Relaxed structures from a DFT study of Hf on Ag's site at the 1/2⟨110⟩ edge dislocation in Ag (Fm-3m)

They can include metastable forms and reference structures, such as a clean host or a free molecule. Learned potentials proposed many of the starting structures, and made any amorphous part.

The defect in the dipole's cell (Ag743Hf), relaxed in PBEsol with the first 504 atoms held:
744
Lattice="44.7243 0 0 0.0742 28.0606 2.4825 0 0 9.93" pbc="T T T"
Ag 2.851 1.278 0.74
Ag 17.828 1.309 0.727
Ag 5.831 1.37 0.713
Ag 8.823 1.406 0.7
Ag 11.834 1.407 0.698
Ag 14.84 1.382 0.706
Ag 21.371 8.113 0.733
Ag 35.686 0.871 0.828
Ag 38.652 0.923 0.821
Ag 41.619 1.02 0.801
Ag 44.594 1.149 0.772
Ag 20.813 1.187 0.76
Ag 2.205 8.219 0.763
Ag 18.615 8.267 0.823
Ag 4.942 8.344 0.886
Ag 15.89 8.344 0.969
Ag 7.666 8.354 1.034
Ag 10.408 8.318 1.119
Ag 13.159 8.323 1.093
Ag 7.291 3.689 1.427
Ag 10.323 3.689 1.405
Ag 13.361 3.683 1.412
Ag 16.388 3.652 1.448
Ag 22.384 3.413 1.539
Ag 1.283 3.509 1.516
Ag 19.396 3.549 1.497
Ag 4.277 3.631 1.471
Ag 34.165 10.188 1.512
Ag 36.99 10.206 1.524
Ag 39.812 10.262 1.542
Ag 28.304 3.215 1.581
Ag 31.247 3.175 1.585
Ag 34.188 3.17 1.587
Ag 37.128 3.201 1.586
Ag 25.353 3.294 1.567
Ag 40.073 3.27 1.574
Ag 43.03 3.377 1.551
Ag 42.62 10.367 1.566
Ag 0.684 10.513 1.605
Ag 20.121 10.562 1.635
Ag 39.712 17.345 1.584
Ag 3.462 10.659 1.667
Ag 6.243 10.733 1.748
Ag 17.342 10.686 1.708
Ag 42.49 17.479 1.653
Ag 0.55 17.631 1.697
Ag 3.353 17.748 1.724
Ag 6.171 17.817 1.743
Ag 14.646 17.824 1.748
Ag 9.02 10.729 1.817
Ag 11.79 10.718 1.832
Ag 14.562 10.723 1.789
Ag 8.997 17.844 1.758
Ag 11.822 17.844 1.761
Ag 8.808 5.973 2.09
Ag 11.844 5.965 2.076
Ag 14.892 5.957 2.115
Ag 17.975 5.896 2.209
Ag 5.738 5.956 2.161
Ag 41.464 5.625 2.344
Ag 23.972 5.651 2.331
Ag 44.409 5.737 2.311
Ag 21.005 5.773 2.288
Ag 2.676 5.865 2.253
Ag 29.819 5.511 2.363
Ag 32.726 5.492 2.366
Ag 35.631 5.503 2.367
Ag 38.542 5.545 2.361
Ag 26.904 5.562 2.354
Ag 38.371 12.588 2.378
Ag 41.173 12.672 2.41
Ag 43.964 12.809 2.443
Ag 7.437 27.154 2.445
Ag 10.408 27.176 2.444
Ag 13.383 27.163 2.445
Ag 2.026 12.96 2.481
Ag 4.818 13.067 2.527
Ag 40.976 19.775 2.482
Ag 40.269 26.726 2.541
Ag 43.249 26.849 2.509
Ag 1.503 26.981 2.479
Ag 4.472 27.089 2.455
Ag 16.354 27.112 2.452
Ag 7.614 13.105 2.576
Ag 10.404 13.104 2.605
Ag 13.193 13.098 2.594
Ag 15.985 13.076 2.55
Ag 43.745 19.926 2.555
Ag 1.839 20.052 2.575
Ag 4.688 20.14 2.578
Ag 7.549 20.188 2.581
Ag 10.413 20.203 2.584
Ag 13.275 20.193 2.583
Ag 37.287 26.649 2.564
Ag 1.36 1.215 3.238
Ag 4.34 1.331 3.207
Ag 19.32 1.252 3.226
Ag 7.325 1.394 3.187
Ag 10.328 1.41 3.181
Ag 13.339 1.399 3.183
Ag 16.335 1.353 3.197
Ag 31.307 7.837 3.17
Ag 34.17 7.833 3.171
Ag 25.595 7.933 3.179
Ag 28.447 7.867 3.174
Ag 37.033 7.854 3.174
Ag 39.893 7.911 3.177
Ag 22.768 8.042 3.195
Ag 42.737 8.008 3.181
Ag 0.821 8.142 3.21
Ag 39.749 14.986 3.238
Ag 34.2 0.86 3.31
Ag 37.169 0.891 3.308
Ag 40.134 0.966 3.295
Ag 43.105 1.082 3.269
Ag 19.987 8.192 3.252
Ag 3.578 8.291 3.299
Ag 42.539 15.107 3.282
Ag 0.601 15.26 3.319
Ag 17.251 8.322 3.375
Ag 6.304 8.363 3.445
Ag 3.395 15.386 3.351
Ag 6.198 15.457 3.383
Ag 9.004 15.478 3.409
Ag 11.808 15.476 3.415
Ag 14.612 15.46 3.395
Ag 0.195 22.325 3.434
Ag 3.134 22.431 3.405
Ag 6.052 22.502 3.391
Ag 8.961 22.537 3.387
Ag 11.866 22.54 3.388
Ag 14.774 22.515 3.392
Ag 14.527 8.338 3.522
Ag 41.941 22.197 3.485
Ag 9.034 8.334 3.572
Ag 11.785 8.315 3.603
Ag 38.895 22.092 3.571
Ag 5.781 3.67 3.93
Ag 8.806 3.692 3.894
Ag 11.843 3.686 3.887
Ag 14.876 3.675 3.91
Ag 23.871 3.349 4.037
Ag 41.549 3.32 4.047
Ag 44.516 3.442 4.017
Ag 20.892 3.481 4.002
Ag 2.778 3.575 3.977
Ag 17.894 3.609 3.955
Ag 35.578 10.193 3.999
Ag 38.402 10.228 4.015
Ag 41.218 10.309 4.035
Ag 26.83 3.249 4.058
Ag 29.776 3.19 4.066
Ag 32.718 3.168 4.068
Ag 35.658 3.181 4.069
Ag 38.599 3.23 4.064
Ag 44.016 10.436 4.065
Ag 2.073 10.59 4.115
Ag 41.101 17.405 4.104
Ag 18.733 10.634 4.151
Ag 4.852 10.708 4.189
Ag 15.952 10.715 4.233
Ag 43.88 17.557 4.16
Ag 1.949 17.695 4.195
Ag 4.76 17.789 4.216
Ag 7.584 17.835 4.234
Ag 10.41 17.846 4.244
Ag 13.234 17.837 4.239
Ag 43.327 24.556 4.23
Ag 1.575 24.684 4.197
Ag 4.529 24.784 4.176
Ag 7.472 24.844 4.168
Ag 16.298 24.805 4.175
Ag 10.412 24.866 4.168
Ag 13.353 24.854 4.169
Ag 7.633 10.738 4.27
Ag 10.406 10.721 4.314
Ag 13.175 10.72 4.3
Ag 40.337 24.427 4.273
Ag 16.433 5.937 4.64
Ag 7.278 5.972 4.6
Ag 10.327 5.968 4.559
Ag 13.363 5.963 4.571
Ag 19.499 5.839 4.736
Ag 4.199 5.92 4.693
Ag 28.363 5.532 4.842
Ag 31.273 5.498 4.847
Ag 34.178 5.494 4.849
Ag 37.086 5.52 4.848
Ag 25.441 5.602 4.827
Ag 40.001 5.581 4.837
Ag 22.495 5.708 4.795
Ag 42.932 5.678 4.812
Ag 1.173 5.801 4.769
Ag 36.968 12.568 4.845
Ag 39.773 12.623 4.877
Ag 42.57 12.736 4.909
Ag 0.633 12.886 4.944
Ag 39.609 19.711 4.902
Ag 2.988 27.04 4.948
Ag 5.954 27.127 4.931
Ag 14.869 27.143 4.93
Ag 17.839 27.069 4.942
Ag 8.922 27.17 4.926
Ag 11.896 27.174 4.927
Ag 3.421 13.022 4.986
Ag 17.383 13.045 5.007
Ag 6.216 13.094 5.035
Ag 42.354 19.851 5.01
Ag 38.779 26.68 5.037
Ag 41.759 26.784 5.008
Ag 44.739 26.916 4.976
Ag 9.01 13.107 5.078
Ag 11.798 13.101 5.087
Ag 14.588 13.092 5.058
Ag 0.425 19.994 5.052
Ag 3.261 20.101 5.06
Ag 6.118 20.168 5.062
Ag 8.981 20.199 5.065
Ag 11.844 20.201 5.067
Ag 14.705 20.178 5.064
Ag 44.594 1.149 5.736
Ag 20.813 1.187 5.725
Ag 2.851 1.278 5.705
Ag 17.828 1.309 5.692
Ag 5.831 1.37 5.678
Ag 8.823 1.406 5.665
Ag 11.834 1.407 5.663
Ag 14.84 1.382 5.671
Ag 29.877 7.848 5.654
Ag 32.739 7.832 5.652
Ag 35.602 7.84 5.655
Ag 27.019 7.895 5.659
Ag 38.464 7.878 5.658
Ag 24.177 7.982 5.667
Ag 41.318 7.954 5.66
Ag 21.371 8.113 5.698
Ag 44.147 8.07 5.673
Ag 2.206 8.219 5.728
Ag 38.352 14.95 5.695
Ag 41.145 15.039 5.744
Ag 35.686 0.87 5.793
Ag 38.651 0.923 5.786
Ag 41.619 1.02 5.766
Ag 18.615 8.267 5.788
Ag 43.932 15.184 5.784
Ag 1.997 15.329 5.818
Ag 4.796 15.429 5.849
Ag 4.942 8.344 5.851
Ag 15.89 8.344 5.934
Ag 16.013 15.44 5.86
Ag 7.601 15.472 5.88
Ag 10.407 15.479 5.898
Ag 13.21 15.471 5.89
Ag 43.437 22.262 5.939
Ag 1.668 22.382 5.9
Ag 4.594 22.471 5.879
Ag 7.507 22.523 5.871
Ag 10.414 22.542 5.87
Ag 13.32 22.531 5.872
Ag 7.666 8.354 5.999
Ag 40.428 22.137 6.005
Ag 10.408 8.318 6.084
Ag 13.159 8.323 6.058
Ag 4.277 3.631 6.436
Ag 7.291 3.689 6.392
Ag 10.324 3.689 6.37
Ag 13.361 3.683 6.378
Ag 16.388 3.652 6.413
Ag 28.304 3.215 6.546
Ag 25.353 3.294 6.532
Ag 40.073 3.27 6.54
Ag 22.384 3.413 6.504
Ag 43.03 3.377 6.516
Ag 1.283 3.509 6.481
Ag 19.396 3.549 6.462
Ag 34.165 10.188 6.477
Ag 36.99 10.206 6.489
Ag 39.812 10.262 6.507
Ag 42.62 10.367 6.531
Ag 39.712 17.345 6.549
Ag 31.247 3.175 6.55
Ag 34.188 3.17 6.552
Ag 37.128 3.201 6.55
Ag 0.684 10.512 6.57
Ag 20.121 10.562 6.6
Ag 3.462 10.659 6.632
Ag 42.49 17.479 6.618
Ag 8.942 24.859 6.65
Ag 6.243 10.733 6.713
Ag 17.343 10.687 6.673
Ag 0.55 17.631 6.662
Ag 3.353 17.748 6.689
Ag 6.171 17.817 6.708
Ag 8.997 17.844 6.723
Ag 11.822 17.844 6.725
Ag 14.646 17.824 6.713
Ag 41.834 24.489 6.733
Ag 0.092 24.622 6.695
Ag 3.054 24.738 6.667
Ag 6.001 24.819 6.653
Ag 14.825 24.834 6.654
Ag 11.883 24.864 6.651
Ag 9.02 10.73 6.781
Ag 11.79 10.718 6.797
Ag 14.563 10.723 6.754
Ag 38.835 24.379 6.779
Ag 11.843 5.965 7.041
Ag 5.738 5.956 7.126
Ag 8.807 5.973 7.055
Ag 14.893 5.957 7.08
Ag 2.676 5.865 7.218
Ag 17.974 5.896 7.174
Ag 29.819 5.511 7.328
Ag 32.726 5.492 7.331
Ag 35.631 5.503 7.332
Ag 38.542 5.546 7.326
Ag 26.904 5.562 7.319
Ag 41.464 5.625 7.309
Ag 23.972 5.651 7.296
Ag 44.409 5.737 7.276
Ag 21.005 5.773 7.252
Ag 38.371 12.589 7.343
Ag 41.173 12.673 7.375
Ag 43.964 12.809 7.408
Ag 2.026 12.96 7.446
Ag 40.976 19.775 7.447
Ag 1.503 26.981 7.444
Ag 4.472 27.089 7.42
Ag 16.354 27.112 7.416
Ag 7.437 27.154 7.41
Ag 10.408 27.176 7.409
Ag 13.383 27.163 7.411
Ag 4.818 13.067 7.492
Ag 7.614 13.105 7.541
Ag 15.985 13.076 7.515
Ag 43.745 19.926 7.52
Ag 1.839 20.052 7.54
Ag 4.688 20.14 7.543
Ag 7.549 20.188 7.546
Ag 10.413 20.203 7.549
Ag 13.275 20.193 7.548
Ag 37.287 26.649 7.529
Ag 40.269 26.726 7.506
Ag 43.249 26.849 7.474
Ag 10.404 13.104 7.57
Ag 13.192 13.098 7.559
Ag 10.327 1.41 8.146
Ag 13.339 1.398 8.148
Ag 31.307 7.837 8.135
Ag 34.17 7.833 8.136
Ag 25.595 7.933 8.144
Ag 28.447 7.867 8.139
Ag 37.033 7.854 8.139
Ag 39.893 7.911 8.141
Ag 42.737 8.008 8.146
Ag 43.105 1.082 8.234
Ag 1.36 1.215 8.203
Ag 4.34 1.331 8.172
Ag 19.32 1.252 8.191
Ag 7.325 1.394 8.152
Ag 16.335 1.353 8.162
Ag 22.768 8.043 8.16
Ag 0.821 8.142 8.175
Ag 19.987 8.192 8.217
Ag 39.749 14.986 8.203
Ag 42.539 15.107 8.247
Ag 34.2 0.86 8.275
Ag 37.169 0.891 8.273
Ag 40.134 0.966 8.26
Ag 3.578 8.291 8.264
Ag 17.251 8.322 8.34
Ag 0.601 15.26 8.284
Ag 3.395 15.386 8.316
Ag 6.198 15.457 8.348
Ag 6.304 8.363 8.41
Ag 9.004 15.478 8.374
Ag 11.808 15.476 8.38
Ag 14.612 15.46 8.36
Ag 41.941 22.198 8.45
Ag 0.196 22.325 8.399
Ag 3.134 22.43 8.37
Ag 6.052 22.502 8.356
Ag 8.961 22.537 8.352
Ag 11.866 22.54 8.353
Ag 14.774 22.515 8.357
Ag 9.034 8.333 8.537
Ag 14.527 8.338 8.487
Ag 38.895 22.092 8.536
Ag 11.785 8.315 8.568
Ag 2.778 3.575 8.942
Ag 17.894 3.609 8.92
Ag 5.782 3.67 8.895
Ag 8.805 3.692 8.86
Ag 11.843 3.686 8.852
Ag 14.877 3.675 8.874
Ag 26.83 3.249 9.023
Ag 29.776 3.19 9.031
Ag 32.718 3.168 9.033
Ag 35.658 3.181 9.034
Ag 38.599 3.23 9.029
Ag 23.871 3.349 9.002
Ag 41.55 3.319 9.012
Ag 44.516 3.442 8.982
Ag 20.893 3.481 8.967
Ag 35.578 10.193 8.964
Ag 38.402 10.228 8.98
Ag 41.218 10.309 9
Ag 44.016 10.436 9.03
Ag 2.073 10.59 9.08
Ag 18.732 10.634 9.116
Ag 41.101 17.405 9.068
Ag 43.88 17.557 9.124
Ag 4.529 24.783 9.141
Ag 7.472 24.844 9.133
Ag 16.298 24.805 9.14
Ag 10.413 24.866 9.133
Ag 13.353 24.854 9.134
Ag 4.852 10.708 9.154
Ag 7.633 10.737 9.235
Ag 15.952 10.715 9.198
Ag 1.949 17.695 9.159
Ag 4.761 17.789 9.18
Ag 7.584 17.835 9.198
Ag 10.41 17.847 9.208
Ag 13.234 17.837 9.203
Ag 40.337 24.427 9.238
Ag 43.327 24.556 9.195
Ag 1.575 24.684 9.162
Ag 10.405 10.721 9.279
Ag 13.175 10.721 9.265
Ag 10.328 5.968 9.524
Ag 13.363 5.963 9.535
Ag 16.434 5.937 9.606
Ag 7.278 5.973 9.566
Ag 1.173 5.801 9.734
Ag 19.5 5.839 9.701
Ag 4.199 5.92 9.658
Ag 28.363 5.532 9.807
Ag 31.273 5.498 9.812
Ag 34.178 5.494 9.814
Ag 37.086 5.52 9.813
Ag 25.441 5.602 9.792
Ag 40.001 5.581 9.802
Ag 22.495 5.708 9.76
Ag 42.932 5.678 9.777
Ag 36.968 12.568 9.81
Ag 39.773 12.623 9.842
Ag 42.57 12.736 9.874
Ag 0.633 12.886 9.909
Ag 39.609 19.711 9.866
Ag 44.739 26.916 9.94
Ag 2.988 27.04 9.912
Ag 5.954 27.127 9.895
Ag 14.869 27.143 9.894
Ag 17.839 27.069 9.906
Ag 8.921 27.17 9.89
Ag 11.896 27.174 9.892
Ag 3.421 13.022 9.951
Ag 17.383 13.045 9.972
Ag 6.216 13.094 10
Ag 9.01 13.106 10.043
Ag 14.588 13.092 10.023
Ag 42.354 19.851 9.974
Ag 0.425 19.994 10.016
Ag 3.261 20.101 10.024
Ag 6.118 20.168 10.026
Ag 8.981 20.199 10.029
Ag 11.844 20.201 10.031
Ag 14.705 20.178 10.028
Ag 38.779 26.68 10.001
Ag 41.759 26.784 9.972
Ag 11.798 13.101 10.052
Ag 29.877 7.848 10.619
Ag 32.739 7.832 10.617
Ag 35.602 7.84 10.62
Ag 27.019 7.895 10.624
Ag 38.464 7.878 10.623
Ag 24.177 7.982 10.632
Ag 41.318 7.954 10.625
Ag 44.147 8.07 10.638
Ag 38.352 14.95 10.66
Ag 41.145 15.039 10.708
Ag 43.932 15.184 10.748
Ag 1.997 15.329 10.782
Ag 4.796 15.429 10.813
Ag 16.014 15.439 10.824
Ag 7.601 15.472 10.844
Ag 4.595 22.471 10.843
Ag 7.507 22.523 10.835
Ag 10.414 22.542 10.834
Ag 13.32 22.531 10.836
Ag 10.406 15.479 10.862
Ag 13.21 15.471 10.854
Ag 43.437 22.262 10.903
Ag 1.668 22.382 10.864
Ag 40.428 22.137 10.969
Ag 3.054 24.739 11.631
Ag 6.002 24.819 11.617
Ag 14.825 24.834 11.618
Ag 8.943 24.859 11.614
Ag 11.883 24.864 11.615
Ag 38.835 24.379 11.743
Ag 41.834 24.489 11.697
Ag 0.092 24.622 11.659
Ag 26.767 0.947 0.816
Ag 29.74 0.883 0.825
Ag 32.714 0.859 0.827
Ag 23.794 1.054 0.793
Ag 28.517 10.221 1.528
Ag 31.339 10.192 1.514
Ag 25.703 10.289 1.552
Ag 22.904 10.405 1.586
Ag 25.83 17.378 1.582
Ag 23.047 17.503 1.646
Ag 20.264 17.661 1.694
Ag 17.462 17.768 1.724
Ag 30.069 19.683 2.204
Ag 32.813 19.714 2.153
Ag 35.54 19.692 2.207
Ag 32.762 12.553 2.338
Ag 35.566 12.557 2.349
Ag 38.256 19.674 2.345
Ag 27.154 12.609 2.386
Ag 29.957 12.567 2.354
Ag 24.357 12.706 2.421
Hf 27.311 19.749 2.356
Ag 21.567 12.85 2.458
Ag 18.779 12.995 2.499
Ag 24.532 19.795 2.477
Ag 21.763 19.956 2.547
Ag 25.287 26.76 2.535
Ag 22.305 26.883 2.502
Ag 19.326 27.014 2.471
Ag 18.965 20.08 2.572
Ag 16.127 20.156 2.579
Ag 31.281 26.632 2.575
Ag 34.29 26.624 2.573
Ag 28.279 26.676 2.559
Ag 28.581 14.947 3.193
Ag 31.374 14.931 3.153
Ag 34.163 14.925 3.154
Ag 36.954 14.931 3.187
Ag 25.787 15.013 3.243
Ag 28.255 0.911 3.301
Ag 31.228 0.867 3.308
Ag 25.284 0.995 3.288
Ag 22.3 1.123 3.263
Ag 22.998 15.142 3.286
Ag 20.21 15.295 3.323
Ag 17.414 15.406 3.358
Ag 20.631 22.359 3.431
Ag 17.693 22.456 3.405
Ag 23.612 22.234 3.487
Ag 29.683 22.052 3.625
Ag 26.647 22.17 3.606
Ag 32.772 22.066 3.678
Ag 35.82 22.061 3.656
Ag 32.775 17.312 3.922
Ag 27.108 10.248 4.023
Ag 29.927 10.204 4.002
Ag 32.753 10.187 3.993
Ag 24.301 10.342 4.05
Ag 27.222 17.333 4.027
Ag 30.004 17.308 3.951
Ag 35.548 17.297 3.95
Ag 38.324 17.308 4.025
Ag 21.51 10.481 4.09
Ag 24.44 17.438 4.104
Ag 21.66 17.591 4.157
Ag 18.864 17.722 4.193
Ag 16.054 17.801 4.219
Ag 22.225 24.59 4.225
Ag 19.253 24.716 4.193
Ag 31.251 24.335 4.34
Ag 34.298 24.342 4.346
Ag 28.242 24.388 4.321
Ag 37.329 24.351 4.319
Ag 25.196 24.488 4.282
Ag 31.41 19.714 4.647
Ag 34.157 19.708 4.651
Ag 31.36 12.558 4.825
Ag 34.163 12.554 4.824
Ag 28.679 19.677 4.793
Ag 36.889 19.673 4.751
Ag 28.556 12.584 4.851
Ag 25.755 12.651 4.886
Ag 22.961 12.773 4.922
Ag 25.938 19.759 4.901
Ag 20.175 12.93 4.959
Ag 23.179 19.885 4.993
Ag 26.784 26.708 5.031
Ag 23.787 26.831 5.008
Ag 20.813 26.952 4.969
Ag 20.391 20.026 5.051
Ag 17.558 20.123 5.058
Ag 29.782 26.647 5.05
Ag 32.783 26.622 5.055
Ag 35.791 26.631 5.053
Ag 32.766 14.932 5.63
Ag 35.557 14.926 5.648
Ag 29.978 14.936 5.652
Ag 27.184 14.965 5.706
Ag 24.393 15.072 5.748
Ag 26.768 0.946 5.781
Ag 29.739 0.883 5.79
Ag 32.715 0.86 5.792
Ag 23.794 1.054 5.759
Ag 21.606 15.224 5.786
Ag 18.813 15.358 5.822
Ag 22.11 22.298 5.938
Ag 19.157 22.412 5.899
Ag 16.23 22.489 5.878
Ag 25.117 22.179 6.019
Ag 28.204 22.091 6.108
Ag 31.251 22.068 6.149
Ag 37.353 22.066 6.102
Ag 34.291 22.063 6.154
Ag 31.388 17.314 6.414
Ag 34.158 17.308 6.409
Ag 28.517 10.22 6.493
Ag 31.34 10.191 6.478
Ag 25.703 10.288 6.517
Ag 28.613 17.307 6.474
Ag 36.932 17.296 6.467
Ag 25.832 17.376 6.547
Ag 22.903 10.405 6.55
Ag 23.051 17.512 6.615
Ag 20.264 17.663 6.658
Ag 17.462 17.768 6.69
Ag 23.714 24.523 6.736
Ag 20.734 24.657 6.692
Ag 17.773 24.765 6.665
Ag 32.777 24.345 6.83
Ag 35.814 24.341 6.818
Ag 26.721 24.407 6.773
Ag 29.748 24.359 6.816
Ag 32.778 19.719 7.116
Ag 30.044 19.697 7.195
Ag 35.525 19.691 7.17
Ag 29.958 12.566 7.318
Ag 32.76 12.557 7.303
Ag 35.566 12.557 7.314
Ag 27.299 19.697 7.313
Ag 38.249 19.675 7.31
Ag 27.155 12.603 7.353
Ag 24.357 12.704 7.386
Ag 21.567 12.852 7.421
Ag 24.55 19.803 7.428
Ag 19.325 27.015 7.437
Ag 18.779 12.995 7.464
Ag 21.795 19.959 7.514
Ag 18.978 20.079 7.536
Ag 16.133 20.155 7.544
Ag 31.279 26.634 7.537
Ag 34.288 26.624 7.537
Ag 28.277 26.678 7.517
Ag 25.29 26.759 7.5
Ag 22.305 26.884 7.47
Ag 31.374 14.933 8.12
Ag 34.163 14.927 8.116
Ag 22.304 1.117 8.226
Ag 28.583 14.948 8.158
Ag 36.955 14.932 8.153
Ag 25.788 15.012 8.206
Ag 28.253 0.91 8.268
Ag 31.225 0.865 8.274
Ag 25.282 0.995 8.253
Ag 22.996 15.14 8.251
Ag 20.209 15.296 8.286
Ag 17.414 15.405 8.324
Ag 20.632 22.358 8.4
Ag 17.692 22.455 8.368
Ag 26.659 22.118 8.536
Ag 23.616 22.227 8.459
Ag 29.74 22.081 8.614
Ag 32.777 22.068 8.643
Ag 35.817 22.06 8.618
Ag 30.003 17.311 8.92
Ag 32.778 17.312 8.885
Ag 35.545 17.299 8.914
Ag 27.108 10.245 8.989
Ag 29.927 10.202 8.967
Ag 32.754 10.185 8.956
Ag 24.301 10.339 9.015
Ag 27.223 17.329 8.992
Ag 38.323 17.309 8.989
Ag 21.509 10.479 9.053
Ag 24.436 17.426 9.063
Ag 21.656 17.59 9.12
Ag 18.864 17.721 9.158
Ag 16.054 17.801 9.184
Ag 25.22 24.455 9.237
Ag 22.227 24.586 9.193
Ag 19.252 24.715 9.159
Ag 34.298 24.343 9.312
Ag 28.232 24.394 9.262
Ag 31.262 24.353 9.311
Ag 37.329 24.351 9.282
Ag 31.41 19.711 9.627
Ag 34.155 19.71 9.607
Ag 28.661 19.705 9.724
Ag 36.888 19.673 9.716
Ag 28.555 12.582 9.815
Ag 31.362 12.55 9.788
Ag 34.163 12.554 9.787
Ag 25.918 19.724 9.841
Ag 25.755 12.651 9.85
Ag 22.958 12.766 9.885
Ag 20.174 12.929 9.924
Ag 20.815 26.951 9.933
Ag 23.177 19.879 9.971
Ag 20.39 20.024 10.007
Ag 17.558 20.122 10.023
Ag 29.775 26.648 10.014
Ag 32.785 26.627 10.022
Ag 35.791 26.631 10.017
Ag 26.781 26.707 9.996
Ag 23.799 26.816 9.966
Ag 29.983 14.923 10.614
Ag 32.77 14.926 10.595
Ag 35.557 14.926 10.613
Ag 27.184 14.969 10.666
Ag 24.388 15.06 10.71
Ag 21.603 15.218 10.752
Ag 18.814 15.359 10.787
Ag 16.23 22.49 10.844
Ag 22.12 22.294 10.905
Ag 19.155 22.41 10.863
Ag 28.198 22.129 11.038
Ag 25.169 22.151 10.996
Ag 31.263 22.072 11.12
Ag 34.295 22.063 11.122
Ag 37.352 22.066 11.066
Ag 28.617 17.309 11.43
Ag 31.395 17.301 11.372
Ag 34.162 17.305 11.377
Ag 36.933 17.295 11.43
Ag 17.773 24.765 11.629
Ag 26.723 24.422 11.746
Ag 23.724 24.517 11.69
Ag 20.738 24.655 11.654
Ag 32.781 24.346 11.799
Ag 35.817 24.341 11.783
Ag 29.751 24.367 11.78
